First-principles data

SevenNet-0 (machine-learned potential) run on TiLa₂PbO₆ [R3̄] finished: elastic stiffness constant C44 = 26.77 GPa, polycrystalline Poisson's ratio ν (Hill average) = 0.335, speed of sound (longitudinal, polycrystalline) = 4.631 km s⁻¹, vt (polycrystal) = 2.308 km s⁻¹, Debye temperature (elastic) = 310.0 K